Simulation summary

Within r²SCAN, a Zn atom (bonded to 4 O and 1 H; to 4 O without the defect; 1.84 Å from the defect) at an O vacancy with one H 3.7 Å away (charge -1; as H on metal; the missing O was bonded to 1 Ga and 3 Zn; the metals nearest to the vacant site are Ga at 1.3 Å, Ga at 1.7 Å, Zn at 2.3 Å, Zn at 3.3 Å and Zn at 3.4 Å) in amorphous indium gallium zinc oxide with an atomic ratio of In:Ga:Zn = 1:3:6 (remark: such values missed their lab check; a learned potential made the glass; metals trap two of the electrons, and in HSE06 such forms are almost never as stable as charge +1) is found to have a C_Q(⁶⁷Zn) of 23.5 MHz and an EFG asymmetry parameter η of 0.18.
Within HSE06 ΔSCF on r2SCAN+rVV10 geometries, a surface Ga atom (bonded to 3 N, and to N of the adsorbate; level with the adsorbate-free surface's top heavy atom) beside intact adsorbed NH3 on bare GaN (10-10) substrate (coverage 1.01 × 10¹⁴ cm⁻²) (remark: its lab check passed, but had no case like this; its calibration, in a metal, may not carry over) is found to have a BE(Ga 2p3/2) relative to E_vac of the surface prior to adsorption (single-line experimental calibration) of 1121.91 eV.
(Si2O)≡Si• + S near the interface of HfO2/SiO2 on Si(001) (depth 0.6 Å in the Si, upper (001) face against SiO2, interface 1) was studied in TASK (remark: one site in one model; one charge is only metastable; a lower structure may be missing; the passivant also bonds to other atoms; a nearby site is lower; a lower state of another sort isn't counted; its rebonding leaves an atom further out short of a bond; the same calculation in HSE06 missed its lab check), where its Fermi energy relative to the Si VBM at which charge states +1 and 0 are equally stable equals -0.90 eV.
A Ga atom (bonded to 4 O; 3.47 Å from the defect) at interstitial H (charge -1; as H on metal; nearest metals Ga at 1.5 Å, Zn at 2.1 Å, Ga at 2.7 Å, Zn at 2.9 Å and Ga at 3.1 Å) in amorphous gallium zinc oxide with an atomic Ga:Zn ratio of 1:1 was studied in r²SCAN (remark: such values missed their lab check; a learned potential made the glass; usually not the lowest form at this charge; includes a lasting rearrangement of the glass), where its ⁷¹Ga QCC (C_Q) equals 13.8 MHz and its EFG asymmetry parameter η equals 0.29.
Within binary-encounter-Bethe (BEB) theory on G0W0 levels//ωB97X-D3(BJ), gaseous GaMe2(SH) (name: dimethyl(sulfanyl)gallium) (remark: not checked against measurements) is found to have a Maxwellian electron-impact ionization rate coefficient at Te = 2 eV of 4.3e-16 m³/s, a Maxwellian electron-impact ionization rate coefficient at Te = 3 eV of 3.4e-15 m³/s, a Maxwellian electron-impact ionization rate coefficient at Te = 5 eV of 2.1e-14 m³/s and a Maxwellian electron-impact ionization rate coefficient at Te = 10 eV of 1e-13 m³/s.
Within RPBE-D3//r2SCAN+rVV10, atomic N adsorbed on 4H-SiC(000-1), with one H on each top C atom (coverage of 1.02 × 10¹⁴ cm⁻²) (remark: not checked against measurements; a bond of the surface opens) is found to have a binding energy to the surface (negative if bound) of -2.08 eV and an adsorption energy per half N2 molecule consumed, free N2 as reference of 2.98 eV.
rock salt AlN with P on 8.33% of the anion sites (Al48P4N44 cell at its equilibrium lattice parameters) was studied in PBEsol (remark: not checked against measurements), where its lattice constant a equals 4.156 angstrom.
Within r2SCAN+rVV10, the etch step (*N)2SiF2 + HF(g) + HF(g) → (*N)SiF3 + *NH + HF(g) (HF breaking the Si-N back bond, with a second HF as the proton's relay; once the site has reacted with 1 HF; the site also has a dative bond to *NH2) on (0001)-oriented β-Si3N4 capped with F and NH at respective areal densities of 6.0 and 6.0 per nm² (A_cell = 1.50 nm²) (remark: one edge is a state of the slab's back) is found to have a position of the slab's highest filled level prior to reaction, with the vacuum level set to zero of -6.47 eV and a vacuum-referenced lowest unoccupied eigenvalue of the slab prior to the step of -1.90 eV.
Within r2SCAN+rVV10, the band of the bend of GeH bonded to three Ge (2 modes per cell) at the reacting site after the step SiH4(g) → SiH3* + H* (at the two atoms of one dimer (bare Ge and bare Ge)) on Ge(001)-(2×1):Cl surface (termination intact outside the sites involved) (2.6 nm² per periodic cell) (remark: not checked against measurements; the product may have lower forms) is found to have an infrared band strength per cell for out-of-plane polarisation of 0.4 km/mol.
the reaction Pt(CH3)2(CO)2* → Pt(CH3)2(CO)* + CO* on Si-terminated PtSi(011) (axes b < a < c) precovered with 2.5 H per nm² (slab cell with a surface area of 1.58 nm²) was studied in harmonic transition-state theory on optB88-vdW//rev-vdW-DF2 (remark: the same calculation in rev-vdW-DF2 missed its lab check on clean surfaces' barriers; it may split as it lands; only an estimate, as no saddle converged; may be too fast, as any rise to the separated fragments isn't counted), where its log10 of the rate constant of the forward reaction in s⁻¹ at 200 °C equals 7.4, its log10 of the rate constant of the forward reaction in s⁻¹ at 300 °C equals 8.3 and its log10 of the rate constant of the forward reaction in s⁻¹ at 400 °C equals 9.0.
Within HSE06 ΔSCF on r2SCAN+rVV10 geometries, a surface O atom (bonded to 2 H and Zn; donating an H bond to O; 0.6 Å above the adsorbate-free surface's top heavy atom) beside reacted trisilylamine (split into H8NSi3 (on O and Zn) and H (on Zn)) on hydroxylated wurtzite ZnO(0001) (5.6 bridging OH/nm²) (coverage 0.92 × 10¹⁴ cm⁻²) (remark: its lab check passed, but had no case like this; the slab has an unscreened polarization field; the slab's own field lowers the top's lines by roughly 0.2 eV against the substrate's; other products may be lower) is found to have a BE(O 1s) relative to E_vac of the surface prior to adsorption (single-line experimental calibration) of 536.51 eV and a XPS chemical shift of O 1s from the substrate component of 3.39 eV.
A Si atom (in H2ISi; bonded to 2 H and I, and to O of the surface) of reacted SiH2I2 (split into H2ISi (on O) and I (on In)) on In2O3(111) (bixbyite, clean surface) (coverage 0.56 × 10¹⁴ cm⁻²) was studied in r2SCAN on r2SCAN+rVV10 geometries (remark: other products may be lower), where its ground-state Bader charge of Si equals 2.67 e, its Bader charge of Si with the core hole (hole charge included) equals 1.86 e and its Bader electron gain ΔN of the adsorbate in response to core ionization (overestimates the transferred charge) equals 0.34.
The band of the C-H stretch of CH3 bonded to N (the lower in wavenumber of 2 such; 4 modes per cell) at the reacting site after the step O-SiMe3* + Sn(NMe2)4 → O-Sn(NMe2)3* + SiMe3(NMe2) (earlier: SiMe3(NMe2) binds at O-H and loses NMe2 as HNMe2) on Q³ α-cristobalite SiO2(101) surface (4.9 SiOH nm⁻²) (1.6 nm² per periodic cell) was studied in r2SCAN+rVV10 (remark: such values missed their lab check in r2SCAN+rVV10; the product may have lower forms), where its intensity-weighted average harmonic wavenumber equals 2943 cm^-1, its anharmonic frequency (Morse estimate) equals 2809 cm^-1 and its harmonic freq. (deuterated, H → D) equals 2121 cm^-1.
Within binary-encounter-Bethe (BEB) theory on Hartree-Fock orbitals with an ωB97M-V threshold, gaseous Si(OEt)3 (name: triethoxosilicon) (remark: this method missed its lab check) is found to have a peak total electron-impact ionisation cross-section of 22.7 Å².
Within ωB97M-V/SMD//B3LYP-D4, the aqueous reaction of water with the SnO2 model cluster Sn(OH)3-OSn(OH)3 that breaks the Sn–O bond (microsolvated by 6 additional waters, hydrolysis in pure water) (remark: this method missed its lab check; the change with temperature is unreliable; a structure keeps a stray imaginary mode; the metal has fewer neighbors than in many solids, so may react far more easily than its film; the metal may hold too few waters; ωB97M-V's barriers on metals are below measured ones; forms with a further bridge, which can be much lower, were left out) is found to have a maximum Gibbs energy rise from the reactants or any minimum to a later transition state at 80 °C of 58.1 kJ/mol, a log10 of the Eyring rate constant per bond (s⁻¹) in pure water at 80 °C of 4.3, a maximum Gibbs energy rise from the reactants or any minimum to a later transition state at 160 °C of 60.1 kJ/mol and a log10 of the Eyring rate constant per bond (s⁻¹) in pure water at 160 °C of 5.7.
Within PBE0-D3(BJ) on r2SCAN+rVV10 geometries, the reaction Te-O + H2O → Te-OH + H-O of one molecule with one Te-O bond in a-TeO2 (min. found across such bonds) (remark: barely checked against measurements; a learned potential made the glass; probably about 0.2 eV too low, to judge by coupled cluster on molecules; the molecule may have easier ways to react; a higher saddle may lie on the way) is found to have a ΔE‡ (relative to the separated gas molecule and glass) of 0.07 eV.
Within HSE06 on r2SCAN geometries, an O atom (bonded to 2 In, 1 Ga and 1 Zn; to 1 In, 1 Ga and 1 Zn without the defect; 2.96 Å from the defect) at an O vacancy holding two H (charge +2; as one H on metal and a hydroxyl; the missing O was bonded to 4 In; nearest metals In at 2.1 Å, In at 2.5 Å, In at 2.6 Å, In at 3.1 Å and In at 3.7 Å) in amorphous indium gallium zinc oxide with an atomic ratio of In:Ga:Zn = 3:1:1 (remark: such values missed their lab check; a learned potential made the glass; the sign means little, as η is near 1) is found to have a NQCC C_Q for ¹⁷O of -2.79 MHz.
Within HSE06 on r2SCAN+rVV10 geometries, o-HfO2 (Pca21) with 6.25 cation % Y filled layer by layer into adjacent cation planes stacked along [001] and compensating vacancies at 1.56% of the O positions (Hf30Y2O63 cell at its equilibrium lattice parameters) (remark: not checked against measurements) is found to have a computed band gap (counting any defect levels) of 4.8 eV.
Within r2SCAN+rVV10//rev-vdW-DF2, the reaction H2* → 2 H* on Si-terminated Mo3Si(110) precovered with 8.9 Si per nm² (1.35 nm² cell) (remark: not checked against measurements) is found to have a reaction energy E_rxn, non-interacting separate adsorbates of -1.06 eV.
Within LAK ΔSCF on r2SCAN geometries, an O atom (of a hydroxyl; neighbours In at 2.19 Å (which has 6 O), In at 2.22 Å (6 O); H at 0.974 Å; 0.97 Å from the defect) at interstitial H (charge -1; as a hydroxyl; nearest metals Zn at 2.6 Å, Zn at 2.6 Å, In at 2.7 Å, In at 2.7 Å and Zn at 3.0 Å) in amorphous indium zinc oxide with an atomic In:Zn ratio of 1:1 (remark: a learned potential made the glass; it may ionize in a larger cell; metals trap two of the electrons, and in HSE06 such forms are almost never as stable as charge +1; includes a lasting rearrangement of the glass; without the cell's charged background, about 0.2 eV higher per unit of positive charge) is found to have an O 1s core-level shift (CLS) from the mean O binding energy in the pristine film of 1.00 eV.
The band of the N-H stretch of NH bonded to Al and Hf (one mode per cell) at the reacting site after the step N-H* + N-Hf(NH2)3* → (N)2Hf(NH2)2* + NH3 (earlier: HfCl4 binds at N-H and loses Cl as HCl, then NH3 replaces the grafted group's Cl with NH2, releasing HCl (three times)) on (10-10) surface of AlN with one NH2 group bonded to each outermost aluminum and one hydrogen atom to each outermost nitrogen (0.9 nm² per periodic cell) was studied in PBEsol (remark: not checked against measurements; the product may have lower forms), where its infrared band strength per cell for out-of-plane polarisation equals 0.3 km/mol.
Within RPBE//r2SCAN+rVV10, the reaction OH(surface) + HF(g) → F(surface) + H2O(g) on OH-terminated a-Al2O3 (rearranged) after substitution of F for 1.8 OH per nm² (1.11 nm² slab cell) (remark: not checked against measurements; a lower structure may exist; one patch of a glass that a learned potential made) is found to have a mean energy of reaction for raising the coverage from 0.9 per nm² to this value of -0.30 eV.
electron-impact cracking of AlH(NiPr2) gas to Al(NiPr2)⁺ + H + 2e⁻ was studied in CCSD(T)//ωB97X-D3(BJ) (remark: not checked against measurements), where its 0 K thermochemical limit for the reaction equals 9.25 eV.
An O atom (bonded to 1 In and 2 Ga; 3.51 Å from the defect) at an O vacancy with one H 3.3 Å away (charge -1; as H on metal; the missing O was bonded to 1 In and 2 Ga; the metals nearest to the vacant site are In at 1.5 Å, Ga at 1.7 Å, Ga at 2.7 Å, Ga at 3.5 Å and In at 3.7 Å) in amorphous indium gallium oxide with an atomic In:Ga ratio of 1:1 was studied in r²SCAN (remark: such values missed their lab check; a learned potential made the glass; metals trap two of the electrons, and in HSE06 such forms are almost never as stable as charge +1), where its NQCC C_Q for ¹⁷O equals 4.57 MHz and its EFG asymmetry parameter η equals 0.62.